B4PAsSb2 [I-42m], Bi substituting for Sb, 1 in 8 | r²SCAN | lattice constant a 4.959 Å | lattice constant c 9.998 Å | mean distance from the doped site to its 4 nearest neighbours 2.295 Å | change in volume per atom 0.760 %
MgY2Sc [P4mm], (110) surface, 12.4 Å film | HISS | work function 3.14 eV
SnGe2Si5 [P3m1], neutral Ge interstitial, 48-atom cell | PBEsol | density of states within about 0.4 eV of the Fermi level 0.232 states/eV per atom
Ti₃Sn intermetallic [Pm3̄m, #221], substitutional silicon impurity at the titanium site, site fraction 1/24 | LDA | density of states within about 0.4 eV of the Fermi level 1.398 states/eV per atom
orthorhombic calcium zirconate [Pnma, #62], substitutional hafnium impurity at the calcium site, site fraction 1/8 | vdW-DF (remark: doubtful: it includes the strain energy of another functional's geometry) | substitution energy 3.64 eV
β′-Mg₉Si₅ | LDA | density of states within about 0.4 eV of the Fermi level 0.130 states/eV per atom
TaVCrCo intermetallic [I4/mmm, #139] | WC | density of states within about 0.4 eV of the Fermi level 0.979 states/eV per atom | spin polarisation near the Fermi level 20.01 % | largest spin moment on one atom 0.881 μB
indium gold zirconium telluride (InAuZrTe₃), (010) slab, roughly 8 angstroms thick, using the ordered phase's crystallographic axes, outermost indium atoms replaced by silver | MS1 | density of states within about 0.2 eV of the Fermi level 0.283 states/eV per atom
Zn₄Si₃GeO₁₂ [Cm, #8] | MACE-MPA-0 (machine-learned potential) | formation energy -2.22 eV/atom
cobalt aluminum silicide (Co₃Al₃Si) [R3̄m, #166], neutral native silicon interstitial, 28 atoms per supercell | rMS-RPBEl (remark: doubtful) | net spin moment of the cell 5.663 μB
lithium copper oxide (Li₅CuO₄), (100) slab, roughly 10 angstroms thick, using the ordered phase's crystallographic axes, outermost lithium atoms replaced by sodium | PBEsol+DMFT | largest lasting moment of a d shell in the paramagnet 0.016 μB | largest instantaneous moment of a d shell 0.804 μB
TaRh2Ni [P4/mmm], neutral Rh vacancy, 32-atom cell | PBEsol | density of states within about 0.4 eV of the Fermi level 0.637 states/eV per atom
Ir₂Pt intermetallic, (010) slab, ~12 Å thick, outermost Ir replaced by Co | TM | work function 5.00 eV
beta-lead(II) oxide [Pbcm, #57], substitutional silicon impurity at the lead site, site fraction 1/16 | r²SCAN+rVV10+SOC | calculated widest gap near the Fermi level 1.393 eV | calculated gap between filled and empty levels 0.826 eV; vs experimental value: undoped PbO (massicot, Pbcm): band gap 2.8 eV
In₂TeS [Pmn2₁, #31], (110) face, t_film = 12.5 Å | r²SCAN | surface energy 0.21 J/m2
CsKAgSb [P21/m], Ge substituting for Sb, 1 in 8 | HSE06 | substitution energy 1.92 eV
Sb₆S₄Se₂Te₃ [Cm, #8], 2D sheet, 1-layer-thick film | rVV10 (remark: doubtful) | electron affinity 4.62 eV
AgIn5 [Cmmm], (010) surface, 6.5 Å film | HSE06 | density of states within about 0.2 eV of the Fermi level 0.577 states/eV per atom
Co₅BSi₂ [I4/mcm, #140] | PBEsol | formation energy -0.46 eV/atom
WMo₃Se₄Te₄ [Cm, #8], 2D sheet, 2-layer-thick film | HSE06+D3 | calculated band gap 1.24 eV
Mn3Al9Si [P63/mmc], Cr substituting for Mn, 1 in 6 | r²SCAN | lattice constant a 7.467 Å | lattice constant c 7.708 Å | mean distance from the doped site to its 12 nearest neighbours 2.590 Å | change in volume per atom 0.454 %
CuPS [Pnma], (010) surface, 3.5 Å film | HSE03 | calculated smallest direct gap 1.773 eV
Mg2HgZnS4 [I-42m], (100) surface, 14.2 Å film | r²SCAN | ionization energy 6.13 eV
CoNi₂Cu₅ intermetallic [Pm, #6] | r²SCAN | lattice constant a 4.340 Å | lattice constant b 2.487 Å | lattice constant c 8.361 Å
cesium chromium fluoride (Cs₃CrF₆) [Fm3̄m, #225] | r²SCAN | net magnetic moment 0.30 μB/atom
trirutile-type nickel tantalate, substitutional cobalt impurity at the nickel site, site fraction 1/4 | r²SCAN | lattice constant a 4.733 Å | lattice constant c 9.093 Å | mean distance from the doped site to its 6 nearest neighbours 2.093 Å | change in volume per atom 0.304 %
IrSbP [P21/c], (010) surface, 6.2 Å film | r²SCAN | mean distance to the nearest neighbour 2.376 Å | distance between the film's outermost nuclei 4.773 Å | shortest distance between two atoms 2.258 Å
tin silicide (SnSi₆) [C2/m, #12], neutral tin vacancy, 42 atoms per supercell | PBEsol (remark: doubtful: the moment doesn't fit the electron count, so bands are partly filled on this k-mesh) | net spin moment of the cell 0.667 μB | largest spin moment on one atom 0.148 μB
YZr₂Ga intermetallic [Cmcm, #63], (110) face, t_film = 12.5 Å | PBEsol | work function 3.21 eV
scandium titanium nitride (Sc₄TiN₄) [I4/m, #87], (100) face, t_film = 7.0 Å | r²SCAN | work function 2.33 eV
bismuth scandium telluride (BiScTe₃) [R3m, #160], 2D sheet, 2-layer-thick film | LDA (remark: doubtful) | electron affinity 5.24 eV
CoNiCu₂ intermetallic [R3m, #160], (112̄0) face, t_film = 7.4 Å | HISS | density of states within about 0.2 eV of the Fermi level 0.251 states/eV per atom | spin polarisation near the Fermi level 11.22 % | largest spin moment on one atom 2.359 μB